First-principles data

- MgO₃Sn (P2₁/m), -2.4% uniaxial strain along [010]: PET-OMat-S (machine-learned potential) (remark: without LO-TO splitting) ω_max(Γ) 683 cm^-1
- GeHf₃O₈ (Pmmm): r2SCAN+D3(BJ) (remark: without LO-TO splitting) ω_max(Γ) 868 cm^-1